Simulation summary

mBEEF run on niobium(III) nitride (P-62m), neutral N interstitial (N_i), 36-atom cell, N-rich (remark: doubtful: it includes the strain energy of another functional's geometry) finished: formation energy = 0.99 eV
PET-OMAD-S (machine-learned potential) run on Cd7ZnS5Se3 (P3m1), As-for-Se substitution (As_Se) (site 1 of 3), 1 in 9 finished: substitution energy = 1.83 eV
r2SCAN run on zirconium boride (P-3m1), Y-for-Zr substitution (Y_Zr), 1 in 18 finished: density of states within about 0.4 eV of the Fermi level = 0.076 states/eV per atom
PBEsol run on tantalum niobium phosphide Ta3Nb5P8 (Cm) finished: density of states within about 0.4 eV of the Fermi level = 0.216 states/eV per atom
PBEsol run on La5Pt2 intermetallic (C2/c), (001) face, 10.8 Å film finished: surface energy = 0.98 J/m2
r2SCAN run on Ti4Pd5Zn intermetallic (P4/mmm) finished: lattice constant a = 2.831 Å, lattice constant c = 18.75 Å
PET-OMat-S (machine-learned potential) run on Pt4AuCu intermetallic (P4/mmm), (110) face, 3.9 Å film finished: surface energy = 1.70 J/m2
r2SCAN run on Sc7TaPt2Pd4Zn2 (Cm), middle pair (remark: doubtful: the cells may differ in a second way, such as a distortion that only some of them made, so their differences needn't come from the stated change) finished: interaction energy of the pair (negative for attraction) = -0.349 eV